First-principles data

Mn on W's site beside an adatom of H in free-standing monolayer 2H-WSe2; r2SCAN+rVV10 (remark: the same atoms are lower as another defect; not checked against measurements); formation energy when neutral (from α-Mn, H2 gas and bcc W) 1.89 eV
an adatom of Al on free-standing monolayer 2H-MoS2; r2SCAN+rVV10 (remark: depends on the cell's size; a carrier spreads over the cell; not checked against measurements); formation energy of the neutral defect relative to bulk fcc Al 2.07 eV
Au_Mo in free-standing monolayer 2H-MoTe2; rev-vdW-DF2 (remark: a lower bound, as the guest's own compounds aren't counted; not checked against measurements); formation energy of the neutral defect under Mo-rich conditions, with μ_Au referenced to fcc Au 3.34 eV; formation energy of the neutral defect under Te-rich conditions, with μ_Au referenced to fcc Au 2.80 eV